Computed values

According to rev-vdW-DF2, O2(ads) on TiSi2(021) (C49 structure, Si termination, a < c < b) (remark: some starts fell apart, so it may be short-lived) has a vibrational zero-point energy change accompanying adsorption of 0.04 eV, a Bader charge on the adsorbate (net) of -1.34 e, an adsorption-induced work function shift Δφ for a surface area of 1.36 nm² per adsorbate of 0.23 eV and a highest adsorbate normal-mode frequency (harmonic approximation) of 743 1/cm.